[HSE06 ΔSCF on r²SCAN+rVV10 geometries] α-cristobalite SiO₂(101) surface with 4.9 single silanol groups per nm², C atom (in CHCl2HfO2; bonded to H and 2 O) of the adsorbed product of the step O-HfCl3* + HCOOH → O-HfCl2(O2CH)* + HCl (earlier: HfCl4 binds at O-H and loses Cl as HCl), adsorbate coverage of 0.61 per nm² (remark: its lab check passed, but had no case like this; the product may have lower forms; less sure, as electrons probably drifted into a level that the hole pulls down): C 1s binding energy (referenced to the vacuum level of the adsorbate-free surface, calibrated to one measured line) = 295.41 eV